Within TASK, interstitial H near the interfaces of SiO2 on 4H-SiC(0001) and (000-1) (1.5 Å into the amorphous SiO2 from interface 2, the C face, (000-1), of 4H-SiC against SiO2, bonded to 2 O at charge +1, bonded to 1 O at charge -1) (remark: one site in one model; a metastable level in HSE06; the H stays a proton, with its electrons on the stack's own atoms; the same calculation in HSE06 missed its lab check) is found to have a (+1/0) charge transition level above the VBM of 4H-SiC of 1.59 eV.